Relaxed structures from a DFT study of cyclo[CH(SiCl2)CHCHCHCH] adsorbed on Si-terminated Mo5Si3(110)

They can include metastable forms and reference structures, such as a clean host or a free molecule. Learned potentials proposed many of the starting structures, and made any amorphous part.

A slab (C5Cl2H5Mo30Si25), relaxed in rev-vdW-DF2 with the first 21 atoms held:
67
Lattice="10.0396 0 0 -0.743 10.012 0 0 0 25" pbc="T T F"
Si 9.141 0.834 6
Si 7.344 2.503 6
Si 5.547 4.172 6
Si 3.75 5.84 6
Si 1.953 7.509 6
Si 0.156 9.178 6
Mo 6.842 0.161 7.01
Mo 1.4 1.508 7.01
Mo 3.248 3.498 7.01
Mo 7.846 4.845 7.01
Mo -0.346 6.835 7.01
Mo 4.251 8.183 7.01
Si 4.121 0.834 7.129
Si 0.527 4.172 7.129
Si 6.973 7.509 7.129
Mo 8.93 2.409 8.058
Mo 5.758 2.597 8.058
Mo 5.335 5.746 8.058
Mo 2.164 5.935 8.058
Mo 1.741 9.083 8.058
Mo 8.61 9.272 8.058
Mo 4.995 0.015 9.428
Si 0.764 0.86 9.412
Si 7.459 0.873 9.381
Mo 1.41 3.351 9.448
Si 7.204 4.128 9.373
Si 3.888 4.155 9.38
Mo -0.365 4.98 9.408
Mo 7.846 6.678 9.416
Si 0.278 7.509 9.37
Si 3.637 7.501 9.378
Mo 6.095 8.334 9.425
Mo 3.23 1.649 9.45
Mo 5.345 5.763 10.745
Mo 2.14 5.923 10.714
Mo 1.727 9.12 10.745
Mo 8.588 9.242 10.702
Mo 8.975 2.396 10.79
Mo 5.736 2.57 10.824
Mo 6.809 0.08 11.685
Mo 7.866 4.852 11.67
Mo -0.367 6.788 11.704
Mo 4.238 8.206 11.729
Si 4.131 0.845 11.831
Mo 3.212 3.538 11.793
Si 0.5 4.181 11.819
Si 6.979 7.477 11.841
Mo 1.401 1.464 11.909
Si 3.72 5.888 12.733
Si 1.929 7.511 12.73
Si 9.064 0.702 12.766
Si 7.377 2.468 12.819
Si 5.548 4.216 12.811
Si 0.077 9.079 12.761
Si 2.912 3.401 14.248
Cl 1.687 1.599 14.566
C 6.854 2.697 14.686
C 5.75 3.808 14.691
C 6.151 1.493 15.218
H 6.082 4.715 15.216
H 6.64 0.521 15.304
H 7.759 2.968 15.258
C 4.483 3.176 15.348
Cl 1.686 4.758 15.326
C 4.877 1.742 15.558
H 4.19 0.999 15.966
H 4.24 3.665 16.31

A slab (C5Cl2H5Mo30Si25), relaxed in rev-vdW-DF2 with the first 21 atoms held:
67
Lattice="10.0396 0 0 -0.743 10.012 0 0 0 25" pbc="T T F"
Si 9.141 0.834 6
Si 7.344 2.503 6
Si 5.547 4.172 6
Si 3.75 5.84 6
Si 1.953 7.509 6
Si 0.156 9.178 6
Mo 6.842 0.161 7.01
Mo 1.4 1.508 7.01
Mo 3.248 3.498 7.01
Mo 7.846 4.845 7.01
Mo -0.346 6.835 7.01
Mo 4.251 8.183 7.01
Si 4.121 0.834 7.129
Si 0.527 4.172 7.129
Si 6.973 7.509 7.129
Mo 8.93 2.409 8.058
Mo 5.758 2.597 8.058
Mo 5.335 5.746 8.058
Mo 2.164 5.935 8.058
Mo 1.741 9.083 8.058
Mo 8.61 9.272 8.058
Mo 4.994 0.004 9.415
Si 0.779 0.839 9.384
Si 7.45 0.843 9.379
Mo 3.246 1.664 9.417
Mo 1.419 3.36 9.417
Si 3.899 4.199 9.387
Si 7.184 4.173 9.386
Mo -0.364 4.98 9.415
Mo 7.85 6.69 9.436
Si 0.291 7.492 9.379
Si 3.63 7.473 9.386
Mo 6.092 8.323 9.436
Mo 8.971 2.404 10.712
Mo 1.735 9.124 10.713
Mo 8.583 9.243 10.729
Mo 5.743 2.566 10.777
Mo 2.136 5.917 10.779
Mo 5.353 5.764 10.871
Mo 6.829 0.144 11.729
Mo 7.915 4.854 11.706
Mo -0.36 6.821 11.729
Mo 4.256 8.252 11.706
Si 4.13 0.824 11.799
Mo 1.405 1.513 11.773
Mo 3.202 3.449 11.76
Si 0.517 4.179 11.8
Si 6.96 7.495 11.87
Si 7.438 2.522 12.723
Si 1.966 7.603 12.724
Si 9.14 0.815 12.759
Si 5.575 4.104 12.847
Si 0.137 9.174 12.759
Si 3.688 5.865 12.85
Si 2.896 3.124 14.275
C 5.506 4.19 14.823
C 3.797 5.802 14.825
Cl 3.428 1.251 15.122
Cl 0.993 3.531 15.127
H 6.021 3.31 15.232
C 4.026 4.332 15.212
C 6.085 5.531 15.176
H 2.891 6.265 15.241
C 5.104 6.457 15.175
H 7.151 5.713 15.315
H 5.228 7.532 15.314
H 3.903 4.201 16.304

A slab (C5Cl2H5Mo30Si25), relaxed in rev-vdW-DF2 with the first 21 atoms held:
67
Lattice="10.0396 0 0 -0.743 10.012 0 0 0 25" pbc="T T F"
Si 9.141 0.834 6
Si 7.344 2.503 6
Si 5.547 4.172 6
Si 3.75 5.84 6
Si 1.953 7.509 6
Si 0.156 9.178 6
Mo 6.842 0.161 7.01
Mo 1.4 1.508 7.01
Mo 3.248 3.498 7.01
Mo 7.846 4.845 7.01
Mo -0.346 6.835 7.01
Mo 4.251 8.183 7.01
Si 4.121 0.834 7.129
Si 0.527 4.172 7.129
Si 6.973 7.509 7.129
Mo 8.93 2.409 8.058
Mo 5.758 2.597 8.058
Mo 5.335 5.746 8.058
Mo 2.164 5.935 8.058
Mo 1.741 9.083 8.058
Mo 8.61 9.272 8.058
Mo 4.994 0.005 9.415
Si 0.779 0.839 9.384
Si 7.451 0.844 9.379
Mo 3.246 1.664 9.417
Mo 1.419 3.36 9.417
Si 3.899 4.199 9.387
Si 7.184 4.173 9.386
Mo -0.365 4.98 9.415
Mo 7.849 6.69 9.436
Si 0.29 7.492 9.379
Si 3.63 7.473 9.386
Mo 6.091 8.323 9.436
Mo 8.971 2.405 10.713
Mo 1.734 9.125 10.712
Mo 8.583 9.243 10.729
Mo 5.743 2.567 10.779
Mo 2.135 5.917 10.778
Mo 5.353 5.764 10.871
Mo 6.829 0.144 11.729
Mo 7.917 4.855 11.706
Mo -0.361 6.821 11.729
Mo 4.256 8.253 11.706
Si 4.131 0.824 11.799
Mo 1.406 1.514 11.775
Mo 3.204 3.448 11.759
Si 0.517 4.18 11.799
Si 6.96 7.495 11.869
Si 7.437 2.523 12.724
Si 1.966 7.604 12.722
Si 9.139 0.815 12.758
Si 5.578 4.11 12.85
Si 3.682 5.864 12.847
Si 0.138 9.175 12.759
Si 2.913 3.111 14.274
C 5.507 4.213 14.826
C 3.776 5.801 14.823
Cl 3.491 1.246 15.113
Cl 1.003 3.47 15.129
H 6.034 3.342 15.242
C 4.025 4.335 15.212
C 6.067 5.563 15.174
H 2.861 6.251 15.233
C 5.072 6.475 15.174
H 7.129 5.764 15.312
H 5.179 7.552 15.31
H 3.903 4.204 16.305

A slab (C5Cl2H5Mo30Si25), relaxed in rev-vdW-DF2 with the first 21 atoms held:
67
Lattice="10.0396 0 0 -0.743 10.012 0 0 0 25" pbc="T T F"
Si 9.141 0.834 6
Si 7.344 2.503 6
Si 5.547 4.172 6
Si 3.75 5.84 6
Si 1.953 7.509 6
Si 0.156 9.178 6
Mo 6.842 0.161 7.01
Mo 1.4 1.508 7.01
Mo 3.248 3.498 7.01
Mo 7.846 4.845 7.01
Mo -0.346 6.835 7.01
Mo 4.251 8.183 7.01
Si 4.121 0.834 7.129
Si 0.527 4.172 7.129
Si 6.973 7.509 7.129
Mo 8.93 2.409 8.058
Mo 5.758 2.597 8.058
Mo 5.335 5.746 8.058
Mo 2.164 5.935 8.058
Mo 1.741 9.083 8.058
Mo 8.61 9.272 8.058
Mo 4.993 0.002 9.397
Si 0.784 0.849 9.411
Si 7.457 0.853 9.374
Mo 3.235 1.661 9.421
Mo 1.417 3.354 9.439
Si 3.888 4.185 9.394
Si 7.199 4.171 9.381
Mo -0.36 4.978 9.425
Mo 7.859 6.69 9.429
Si 0.297 7.496 9.374
Si 3.629 7.473 9.374
Mo 6.093 8.326 9.425
Mo 1.713 9.124 10.738
Mo 8.591 9.251 10.714
Mo 8.972 2.4 10.752
Mo 5.765 2.574 10.76
Mo 5.369 5.753 10.829
Mo 2.133 5.923 10.764
Mo 6.799 0.134 11.698
Mo 7.898 4.846 11.707
Mo -0.368 6.811 11.713
Mo 4.237 8.26 11.668
Si 4.11 0.83 11.751
Mo 3.304 3.468 11.796
Si 0.539 4.176 11.817
Si 6.959 7.497 11.845
Mo 1.359 1.513 11.915
Si 1.949 7.581 12.74
Si 9.056 0.753 12.766
Si 7.399 2.516 12.754
Si 3.728 5.891 12.791
Si 0.098 9.13 12.78
Si 5.602 4.162 12.899
Si 3.402 2.63 14.158
C 4.411 5.988 14.609
Cl 4.347 0.781 14.742
Cl 1.359 2.077 14.652
H 5.047 6.886 14.65
C 5.198 4.659 14.763
H 6.131 4.792 15.333
C 4.188 3.742 15.513
C 3.32 5.924 15.627
H 2.69 6.78 15.874
C 3.197 4.684 16.124
H 4.679 3.076 16.238
H 2.439 4.358 16.838
